Al1 O1 Sc2 (space group P6_3/mmc, #194); MACE-MPA-0 (machine-learned potential); lowest optical phonon at the zone centre (negative if imaginary) 92.60 cm⁻¹